Simulation summary

GaAlLi2Te4 (space group Pc, No. 7) by hybrid DFT (HSE06) -> mean distance between the lithium site and the 4 closest atoms 2.760 angstrom
LiGe2P3 (space group Cc) by DFT (r2SCAN) -> mean distance between the lithium site and the 4 closest atoms 2.403 angstrom
HgLi2SiSSe3 (space group Cm, No. 8) by DFT-PBEsol -> mean distance between the lithium site and the 4 closest atoms 2.487 angstrom